Crystal; Symmetry; Case; Method; Result
ScRhTe; F-43m; -; GW (G0W0 from r2SCAN); "calculated lowest direct bandgap 0.78 eV; calculated E_g^SOC 0.71 eV; calculated SOC-corrected minimum direct gap 0.71 eV"
potassium uranate (K2UO4); #139; substitutional Ta impurity at the U site, at the allowed chemical potentials that minimize its formation energy; r2SCAN with HSE06 band edges; midgap formation energy 0.92 eV
Ia-3d Y3Al5O12(110) on Pnma LaLuO3(001); -; -; r2SCAN+rVV10; "work of separation (WoS) 2.44 J m-2; interfacial dipole energy 0.23 eV"
KAu(NO3)4; #14; gold-197 Mössbauer spectra; DFT (r2SCAN); "quadrupole splitting ΔE_Q of Au 0.61 mm/s; main component V_zz of the EFG tensor at Au 5.66 ×10²¹ V/m²; EFG asymmetry (Au) 0.22"